tetragonal Ti5Te4 (110)/monoclinic InNbO4 (010) interface; r2SCAN+rVV10; shortest distance across the interface: 1.99 Å; interface dipole: -0.17 eV
tetragonal ZrSiS (001)/cubic PbS (110) interface; r2SCAN+rVV10; shortest distance across the interface: 3.17 Å; interface dipole: 0.31 eV
tetragonal Pt3Ge (101)/rhombohedral YOF (0001) interface; r2SCAN+rVV10; shortest distance across the interface: 2.14 Å; interface dipole: 0.79 eV
Pm-3m NbRh3(100) on Fd-3m Si(100); r2SCAN+rVV10; shortest distance across the interface: 2.33 Å; interface dipole: -0.54 eV
monoclinic ZrTe3 (10-1)/orthorhombic P (010) interface; r2SCAN+rVV10; shortest distance across the interface: 3.19 Å; interface dipole: 0.11 eV
cubic ZrRh3 (100)/tetragonal SnO (001) interface; r2SCAN+rVV10; shortest distance across the interface: 2.78 Å; interface dipole: 0.72 eV
tetragonal Hf3Te2 (001)/tetragonal PtS (110) interface; r2SCAN+rVV10; shortest distance across the interface: 2.55 Å; interface dipole: -1.69 eV
cubic ScAl3 (110)/cubic HfO2 (110) interface; r2SCAN+rVV10; shortest distance across the interface: 1.90 Å; interface dipole: 1.39 eV
P4/mmm TiAl(101) on Cmcm Ca3VN3(010); r2SCAN+rVV10; shortest distance across the interface: 1.98 Å; interface dipole: 2.72 eV
cubic TiN (100)/zircon-type ZrSiO4 (110) interface; r2SCAN+rVV10; shortest distance across the interface: 2.14 Å; interface dipole: -1.16 eV
hexagonal Dy (10-10)/rhombohedral CuAlO2 (01-12) interface; r2SCAN+rVV10; shortest distance across the interface: 2.13 Å; interface dipole: -0.08 eV
orthorhombic SnWO4 (010)/cubic ZnAl2O4 (111) interface; r2SCAN+rVV10; shortest distance across the interface: 1.69 Å
orthorhombic Pd2B (101)/TiO2 (101) [I41/amd] interface; r2SCAN+rVV10; shortest distance across the interface: 1.35 Å; interface dipole: 0.04 eV
cubic TiN (100)/trigonal CaCd2Sb2 (10-11) interface; r2SCAN+rVV10; shortest distance across the interface: 2.54 Å; interface dipole: -0.59 eV
Fm-3m MnSe(100) on R-3c LaAlO3(01-12); r2SCAN+rVV10; shortest distance across the interface: 1.97 Å
L12-ordered CuAu3 (100)/L-Mg2NF (001) interface; r2SCAN+rVV10; shortest distance across the interface: 2.05 Å; interface dipole: 1.46 eV
full-Heusler Co2FeAl (100)/orthorhombic AgCuS (010) interface; r2SCAN+rVV10; shortest distance across the interface: 2.20 Å; interface dipole: -0.77 eV
Pnma Co2Si(100) on P-1 CaGe2O5(10-1); r2SCAN+rVV10; shortest distance across the interface: 1.86 Å; interface dipole: -2.18 eV
hexagonal TaB2 (0001)/tetragonal Ga2AsP (100) [zincblende (110)] interface; r2SCAN+rVV10; shortest distance across the interface: 2.49 Å; interface dipole: 0.51 eV
cubic HfC (100)/rhombohedral Ga2O3 (01-12) interface; r2SCAN+rVV10; shortest distance across the interface: 2.21 Å; interface dipole: -0.42 eV
tetragonal TiAl3 (101)/hexagonal ZnS (10-10) [4H polytype] interface; r2SCAN+rVV10; shortest distance across the interface: 2.33 Å; interface dipole: -0.20 eV
cubic Ca (111)/hexagonal InGaO3 (0001) interface; r2SCAN+rVV10; shortest distance across the interface: 2.17 Å; interface dipole: -1.16 eV
hexagonal close-packed Lu (10-11)/cubic NbRuSb (110) interface; r2SCAN+rVV10; shortest distance across the interface: 2.73 Å; interface dipole: -0.52 eV
hexagonal PtSn (10-10)/cubic CaF2 (111) interface; r2SCAN+rVV10; shortest distance across the interface: 2.46 Å; interface dipole: 0.78 eV